First-principles data

elementary step SiH4(ads) + F(ads) → SiH3(ads) + HF(ads) on the Si-terminated (10-12) surface of TaSi2 by harmonic transition-state theory on r2SCAN+rVV10//rev-vdW-DF2 (remark: the same calculation in rev-vdW-DF2 missed its lab check on barriers; the surface itself rearranges; the barrier may be far too high, as the path may not begin at the reactant's lowest pose) => log10 of the forward rate constant in site⁻¹ s⁻¹ at 200 °C and unit coverages -4.0, log10 of the forward rate constant in site⁻¹ s⁻¹ at 300 °C and unit coverages -1.0, log10 of the forward rate constant in site⁻¹ s⁻¹ at 400 °C and unit coverages 1.1, log₁₀(k_−1/s⁻¹), reverse step, per site with θ = 1 for each reacting adsorbate, T = 300 °C 5.9
CH3C(N)NC(CH2)CH2* -> CH2C(CH2)NC(CH2)N* + H* on δ-Ni2Si(100) with Ni termination, in the b < a < c setting by harmonic transition-state theory on RPBE//rev-vdW-DF2 => log10 of the forward rate coefficient in s⁻¹ at 200 °C -2.1, log10 of the forward rate coefficient in s⁻¹ at 300 °C 0.4, log10 of the forward rate coefficient in s⁻¹ at 400 °C 2.1, log₁₀(k_−1/s⁻¹), reverse step, per site with θ = 1 for each reacting adsorbate, T = 300 °C 9.8